Computed values

[DFT-PBEsol] GaAu2 (Fm-3m): bulk modulus B_0 = 121 GPa
[PET-OMat-S (machine-learned potential)] Ni4Pd3Co (I4/mmm): bulk modulus B_0 = 181 GPa